DFT results

Within LAK on r2SCAN geometries, an In atom (bonded to 5 O; to 4 O without the defect; 3.18 Å from the defect) at an O vacancy (charge +2; the missing O was bonded to 3 In; nearest metals In at 2.3 Å, In at 2.5 Å, In at 3.2 Å, In at 3.6 Å and In at 3.7 Å) in amorphous ternary oxide containing indium and zinc in a mole ratio of 5 to 1 (remark: such values missed their lab check, which had only other elements; a learned potential made the glass; includes a lasting rearrangement of the glass) is found to have a C_Q(¹¹⁵In) of -249 MHz.
An In atom (bonded to 6 O at 2.08 to 2.52 Å) in amorphous In-Ga oxide (In:Ga = 3:1) (defect-free, quenched sample 7) was studied in DFT-r2SCAN (remark: such values missed their lab check, which had only other elements; a learned potential made the glass), where its C_Q(¹¹⁵In) equals -144 MHz and its asymmetry parameter η of the electric field gradient tensor equals 0.23.